First-principles data

formula & space group & system & method & remark & result \\
\hline
YZr5Zn6 & Immm & (001) surface, 7.1 Å film & WC & doubtful: it includes the strain energy of another functional's geometry & γ$_{surf}$ 2.0 J m-2 \\
(110) Al$_{2}$SiTe surface & I$\bar{4}$2d & 14.7 Å film & mBEEF & - & ionisation energy 5.4 eV \\
orthorhombic calcium zirconium trioxide & - & point defect Ru$_{Zr}$, 1 in 8 & LDA & doubtful: it includes the strain energy of another functional's geometry & substitutional energy 8.0 eV \\
VPt$_{3}$S$_{2}$Se$_{6}$ & - & isolated sheet & WC & - & EA 4.9 eV \\
wurtz-stannite Ag$_{2}$CdSnS$_{4}$ & - & - & PET-OMAD-S (machine-learned potential) & - & bulk modulus B 58 GPa \\
PtB (platinum monoboride) & P$\bar{3}$m1 & (11$\bar{2}$0) facet, 7.7 Å film & r2SCAN & - & D(E) averaged from about 0.2 eV below to about 0.2 eV above E$_{F}$ 0.232 states/eV per atom \\
(010) KLiO surface & Cmce & 9.5 Å film & HSE06 & - & computed direct gap E$_{g}$,dir 2.905 eV \\
La2ScTiO6 & P21/c & (010) surface, 11.3 Å film & HSEsol & - & computed band gap 2.0 eV \\
Y$_{2}$PdAu$_{3}$Al$_{4}$ & P$\bar{4}$m2 & point defect Pt$_{Pd}$, 1 in 4 & r2SCAN+rVV10 & - & D(E) averaged from about 0.4 eV below to about 0.4 eV above E$_{F}$ 0.437 states/eV per atom \\
Sc$_{3}$Rh$_{2}$Ag & P4/mmm & point defect v$_{Rh}^{0}$, 24-atom cell, from the pure elements & PBEsol & doubtful & ΔE$_{f}$ 2.5 eV \\
HfZrSnSe$_{6}$ & R3 & isolated sheet, 2 layers & r2SCAN+D3(BJ) & - & cleaving energy 0.3 J m-2 \\
Sc$_{2}$AuAg$_{3}$ & P4mm & point defect In$_{Ag}$ (next to 5 Ag and 5 Sc), 1 in 12 & MACE-MPA-0 (machine-learned potential) & - & substitutional energy 0.2 eV \\
(110) LaTl$_{5}$S$_{4}$ surface & C2/m & 8.1 Å film & HISS & - & ionisation energy 5.6 eV \\
Hf2ZrTi5N8 & R3m & Cr substituting for Ti (site 4 of 5), 6.67% Cr & HSEsol & - & cell spin magnetic moment 2.765 Bohr magnetons; max. atomic spin moment m$_{s}$ 2.413 Bohr magnetons \\
LaYAu$_{4}$ & - & slab model of the (101) surface, about 10 Å thick, with Cu for the outermost Au & PBEsol & - & average nearest-neighbor distance 2.773 Å; out-of-plane distance between the outermost atoms 7.848 Å; distance from a substituted site to the nearest host atom in the film 2.568 Å \\
(100) LaCuO$_{3}$ surface & Pbcm & 8.0 Å film & HSE06 & - & ionisation energy 5.9 eV \\